spinel CdSc<sub>2</sub>Se<sub>4</sub> by DFT (r2SCAN) -> high-frequency dielectric constant 7.62
MoO<sub>2</sub>(OH) in P1 by DFT (r2SCAN) -> high-frequency dielectric constant 5.70
NaCuTa<sub>2</sub>N<sub>4</sub> in P-3m1 by DFT (r2SCAN) -> high-frequency dielectric constant 9.86, frequency of the lowest-lying optic mode at the zone centre 28 1/cm, highest zone-centre phonon wavenumber with the longitudinal-optical (LO) correction 769 1/cm, mean polar phonon frequency 59 1/cm
HgV<sub>2</sub>O<sub>6</sub> in C2/m by DFT (r2SCAN) -> high-frequency dielectric constant 4.99, frequency of the lowest-lying optic mode at the zone centre 74 1/cm, highest zone-centre phonon wavenumber with the longitudinal-optical (LO) correction 1010 1/cm, summed width of the hyperbolic frequency windows 599 1/cm, lowest IR-active phonon frequency 78 1/cm
KAg<sub>2</sub>As in I4/mmm by DFT (r2SCAN) -> high-frequency dielectric constant 8.62, frequency of the lowest-lying optic mode at the zone centre 33 1/cm, highest zone-centre phonon wavenumber with the longitudinal-optical (LO) correction 233 1/cm
KLiHfTe3 in Cmcm by DFT (r2SCAN) -> high-frequency dielectric constant 8.90, lowest optic-mode frequency ω<sub>opt</sub>,min 29 1/cm, highest zone-centre phonon wavenumber with the longitudinal-optical (LO) correction 390 1/cm, largest principal refractive index 3.43, largest principal Born effective charge of Hf 8.55 e
SrAlSiH in P3m1 by DFT (r2SCAN) -> high-frequency dielectric constant 11.29, frequency of the lowest-lying optic mode at the zone centre 152 1/cm, highest zone-centre phonon wavenumber with the longitudinal-optical (LO) correction 1352 1/cm, mean polar phonon frequency 205 1/cm
AcAgTe<sub>2</sub> in P-42<sub>1</sub>m by DFT (r2SCAN) -> high-frequency dielectric constant 7.57
Na<sub>2</sub>CaSiO<sub>4</sub> in I-4 by DFT (r2SCAN) -> high-frequency dielectric constant 2.52, frequency of the lowest-lying optic mode at the zone centre 147 1/cm, highest zone-centre phonon wavenumber with the longitudinal-optical (LO) correction 947 1/cm
scheelite-type TlReO<sub>4</sub> by DFT (r2SCAN) -> high-frequency dielectric constant 3.77
La(CN<sub>2</sub>)F in Cmcm by hybrid DFT (HSE06) -> high-frequency dielectric constant 3.83, frequency of the lowest-lying optic mode at the zone centre 94 1/cm, highest zone-centre phonon wavenumber with the longitudinal-optical (LO) correction 2252 1/cm
PbI<sub>2</sub> in P-62m by DFT (r2SCAN) -> high-frequency dielectric constant 8.43 [measured: PbI2 (2H, P-3m1): electronic permittivity 6.1 (in the basal plane)]
TlNbI<sub>6</sub> in R-3 by DFT (r2SCAN) -> high-frequency dielectric constant 10.57
kappa-Ga<sub>2</sub>O<sub>3</sub> in Pna2<sub>1</sub> by DFT (r2SCAN) -> high-frequency dielectric constant 3.89, frequency of the lowest-lying optic mode at the zone centre 78 1/cm, highest zone-centre phonon wavenumber with the longitudinal-optical (LO) correction 778 1/cm, mean polar phonon frequency 144 1/cm [measured: Ga2O3 (β, C2/m): electronic permittivity 3.53]
K2Be2TeS4 in C2/m by DFT (r2SCAN) -> high-frequency dielectric constant 5.17, frequency of the lowest-lying optic mode at the zone centre 82 1/cm, highest zone-centre phonon wavenumber with the longitudinal-optical (LO) correction 601 1/cm
CsKLa2O4 in Pm by DFT (r2SCAN) -> high-frequency dielectric constant 3.65, frequency of the lowest-lying optic mode at the zone centre 48 1/cm, highest zone-centre phonon wavenumber with the longitudinal-optical (LO) correction 483 1/cm, mean polar phonon frequency 160 1/cm, ε<sub>ionic</sub> 15.8
Rb2TiSe3 in Cmcm by DFT (r2SCAN) -> high-frequency dielectric constant 5.46
massicot (PbO) by DFT (r2SCAN) -> high-frequency dielectric constant 5.73, frequency of the lowest-lying optic mode at the zone centre 38 1/cm, highest zone-centre phonon wavenumber with the longitudinal-optical (LO) correction 529 1/cm, mean polar phonon frequency 39 1/cm
BaHfSe3 in Pnma by DFT (r2SCAN) -> high-frequency dielectric constant 9.11
Hg<sub>2</sub>Nb<sub>2</sub>O<sub>7</sub> in I4<sub>1</sub>md by DFT (r2SCAN) -> high-frequency dielectric constant 6.56, frequency of the lowest-lying optic mode at the zone centre 28 1/cm, highest zone-centre phonon wavenumber with the longitudinal-optical (LO) correction 883 1/cm, mean polar phonon frequency 32 1/cm
KBO<sub>2</sub> in R-3c by DFT (r2SCAN) -> high-frequency dielectric constant 2.35
Bi<sub>2</sub>Te<sub>3</sub> in R-3m by DFT (PBE) -> high-frequency dielectric constant 24.17, frequency of the lowest-lying optic mode at the zone centre 35 1/cm, highest zone-centre phonon wavenumber with the longitudinal-optical (LO) correction 137 1/cm, mean Born dynamical charge on Bi 5.53 e, largest principal refractive index 5.31 [measured: electronic permittivity 85 (in the basal plane)]
Hg<sub>2</sub>TiTe<sub>4</sub> in I-4 by DFT (r2SCAN) -> high-frequency dielectric constant 13.33
NaLi(BF4)2 in Pmma by DFT (r2SCAN) -> high-frequency dielectric constant 1.75, lowest optic-mode frequency ω<sub>opt</sub>,min -44 1/cm, highest zone-centre phonon wavenumber with the longitudinal-optical (LO) correction 1194 1/cm
KGe<sub>3</sub>TaO<sub>9</sub> in P-6c2 by DFT (r2SCAN) -> high-frequency dielectric constant 3.01, frequency of the lowest-lying optic mode at the zone centre 63 1/cm, highest zone-centre phonon wavenumber with the longitudinal-optical (LO) correction 987 1/cm, mean polar phonon frequency 147 1/cm
Na2Te4O11 in Imm2 by DFT (r2SCAN) -> high-frequency dielectric constant 4.16, lowest optic-mode frequency ω<sub>opt</sub>,min 61 1/cm, highest zone-centre phonon wavenumber with the longitudinal-optical (LO) correction 784 1/cm, Na vibrational wavenumber (in phase with its own images) 136 1/cm
VO<sub>2</sub>F in P1 by DFT (r2SCAN) -> high-frequency dielectric constant 4.58, frequency of the lowest-lying optic mode at the zone centre 68 1/cm, highest zone-centre phonon wavenumber with the longitudinal-optical (LO) correction 1056 1/cm, mean polar phonon frequency 174 1/cm
NaY(O<sub>2</sub>)<sub>2</sub> in Fddd by hybrid DFT (HSE06) -> high-frequency dielectric constant 2.88, frequency of the lowest-lying optic mode at the zone centre -55 1/cm, highest zone-centre phonon wavenumber with the longitudinal-optical (LO) correction 976 1/cm
LaLuAg<sub>2</sub>Te<sub>4</sub> in Cmm2 by DFT (r2SCAN) -> high-frequency dielectric constant 9.48
KNaZn2P2 in Pmma by DFT (r2SCAN) -> high-frequency dielectric constant 7.30, lowest optic-mode frequency ω<sub>opt</sub>,min 60 1/cm, highest zone-centre phonon wavenumber with the longitudinal-optical (LO) correction 384 1/cm, Na vibrational wavenumber (in phase with its own images) 115 1/cm
NaMgCl<sub>3</sub> in R3c by DFT (r2SCAN) -> high-frequency dielectric constant 2.67
AlVO4 in P2/c by DFT (r2SCAN) -> high-frequency dielectric constant 6.28